First-principles data

rev-vdW-DF2 on r2SCAN+rVV10 geometries run on lone Sc atom on a substrate-free pristine InSe single layer (remark: not checked against measurements) finished: penetration barrier through the sheet from the landing site = 0.85 eV
rev-vdW-DF2 on r2SCAN+rVV10 geometries run on one In atom on free-standing pristine graphene sheet under 6% biaxial tension (remark: not checked against measurements) finished: penetration barrier through the sheet from the landing site = 9.19 eV
r2SCAN+rVV10 run on one N atom on free-standing monolayer h-BN with a four-atom hole (one B and its three neighbours) (remark: r2SCAN+rVV10 missed the one such barrier measured; bonds of the sheet break open; only between two bound sites, not for getting free; leaving the opening costs more; changing places with one of the sheet's atoms may be far easier) finished: penetration barrier through the sheet from the landing site = 0.01 eV
r2SCAN+rVV10 run on one Si atom on unsupported pristine monolayer WS2 in the 1H phase (remark: r2SCAN+rVV10 missed the one such barrier measured; bonds of the sheet break open; the atom probably desorbs more easily than it passes; assumes that the spin changes freely) finished: penetration barrier through the sheet from the landing site = 3.28 eV
r2SCAN+rVV10 run on single Fe adatom on suspended graphene with a tetravacancy made by removing one C atom and its three neighbours, each of its 6 edge atoms terminated by one H (remark: not checked against measurements; leaving the opening costs more) finished: penetration barrier through the sheet from the landing site = 0.68 eV
HSE06+rVV10 on r2SCAN+rVV10 geometries run on Pb adatom on freestanding h-BN (monolayer) with a four-atom pore, made by removing one N and its three neighbours, with each of the 6 rim atoms capped by a single H (remark: not checked against measurements; assumes that the spin changes freely) finished: penetration barrier through the sheet from the landing site = 1.94 eV
rev-vdW-DF2 on r2SCAN+rVV10 geometries run on single V atom on Te-deficient freestanding monolayer 1H-MoTe2, one Te atom removed from the top surface (remark: not checked against measurements; the top is a crossing of two electronic states; from below, a trap on the path costs more to leave; assumes that the spin changes freely; leaving the opening costs more) finished: crossing barrier from the upper face to the lower face, with the landed adatom as initial state = 2.99 eV, penetration barrier from below, relative to the landing site = 0.44 eV
HSE06+rVV10 on r2SCAN+rVV10 geometries run on one Ca atom on a free-standing trigonal-prismatic (1H) MoSe2 monolayer lacking one Se atom in the upper face and the Se atom directly beneath it (remark: not checked against measurements) finished: penetration barrier through the sheet from the landing site = 2.99 eV
rev-vdW-DF2 on r2SCAN+rVV10 geometries run on isolated Li atom on suspended defect-free single-layer 2H-WSe2, strained 2% biaxially in tension (remark: not checked against measurements) finished: penetration barrier through the sheet from the landing site = 2.79 eV
r2SCAN+rVV10 run on one Cs atom on free-standing pristine monolayer GaSe (remark: not checked against measurements; may not be converged) finished: penetration barrier through the sheet from the landing site = 4.71 eV
rev-vdW-DF2 on r2SCAN+rVV10 geometries run on V adatom on free-standing single-layer 1H-MoS2 containing three empty S columns about one ring (remark: not checked against measurements; leaving the opening costs more) finished: penetration barrier through the sheet from the landing site = 1.56 eV
rev-vdW-DF2 on r2SCAN+rVV10 geometries run on one O atom on free-standing graphene with a divacancy whose 4 rim atoms are replaced by O (remark: r2SCAN+rVV10 missed the one such barrier measured; bonds of the sheet break open; a lower site may be missing; only between two bound sites, not for getting free; changing places with one of the sheet's atoms may be far easier; changing places with one of the sheet's atoms is probably far easier; partly strain, at r2SCAN+rVV10's lattice constant) finished: penetration barrier through the sheet from the landing site = 1.47 eV
RPBE on r2SCAN+rVV10 geometries run on isolated Pt atom on suspended defect-free single-layer 2H-WSe2, strained 4% biaxially in tension (remark: not checked against measurements; the top is a crossing of two electronic states; a trap on the path costs more to leave; assumes that the spin changes freely) finished: penetration barrier through the sheet from the landing site = 1.42 eV
HSE06+rVV10 on r2SCAN+rVV10 geometries run on one Pb atom on free-standing monolayer 1T-TiS2 with one S vacancy in the upper face (remark: not checked against measurements; assumes that the spin changes freely) finished: crossing barrier from the upper face to the lower face, with the landed adatom as initial state = 3.55 eV, penetration barrier from below, relative to the landing site = 3.51 eV
RPBE on r2SCAN+rVV10 geometries run on one Zr atom on a substrate-free 1T-HfS2 single layer with an isolated S vacancy in the upper atomic plane of S (remark: not checked against measurements; may not be converged; from below, a trap on the path costs more to leave) finished: crossing barrier from the upper face to the lower face, with the landed adatom as initial state = 1.89 eV, penetration barrier from below, relative to the landing site = 2.26 eV
HSE06+rVV10 on r2SCAN+rVV10 geometries run on one In atom on free-standing monolayer 1H-MoS2 with two S vacancies, one in each face and as close as they can be, at 6% biaxial tension (remark: not checked against measurements; the saddle is unconfirmed; assumes that the spin changes freely; leaving the opening costs more) finished: penetration barrier through the sheet from the landing site = 0.16 eV, permeation barrier across the sheet, referenced to the lowest-energy site = 1.12 eV